Calculations on L12 CrNi$_{3}$ (No. 221) (under uniaxial strain of -2% in the [001] direction) with PBEsol yield a lowest zone-centre optic mode frequency (negative when imaginary) of 210.3 1/cm.